Computed values

At the LAK ΔSCF on r²SCAN geometries level, an O atom (neighbours Ga at 1.85 Å (which has 4 O), In at 2.14 Å (5 O), In at 2.16 Å (4 O), In at 2.62 Å (6 O); 2.67 Å from the defect) at interstitial H (charge -1; as H on metal; nearest metals In at 1.9 Å, In at 1.9 Å, In at 2.9 Å, Zn at 3.3 Å and Ga at 3.4 Å) in non-crystalline In–Ga–Zn oxide with [In]:[Ga]:[Zn] = 2:1:1 (remark: not checked against measurements; a learned potential made the glass; usually not the lowest form at this charge; without the cell's charged background, about 0.2 eV higher per unit of positive charge) shows a core-level O 1s binding-energy shift (relative to its element's mean in the defect-free film) of 0.06 eV.

At the r²SCAN on HSE06 geometries level, H<sub>i</sub>-V<sub>N</sub> in beta-Si<sub>3</sub>N<sub>4</sub> (space group P6<sub>3</sub>/m) (charge -3, spin 1/2, on the N site with 3 Si at a mean 1.74 Å, about Cs symmetry, nucleus: Si with 4 N at 1.71 to 1.75 Å, 5.01 Å from the atom with the most spin, mean of 2 alike) (remark: the isotropic part lacks core polarization) shows an isotropic ²⁹Si hyperfine coupling a of -64.7 MHz and an axial ²⁹Si hyperfine coupling b (A∥ = a + 2b) of -2.63 MHz.